Simulation summary

r²SCAN+rVV10 gives I at the Sb position (ISb) in cubic AlSb (aluminum antimonide) [#216] a distance from the I atom to its nearest neighbour, Al (charge 0) of 2.87 Å and a displacement of the I atom from the lattice site (charge 0) of 0.14 Å.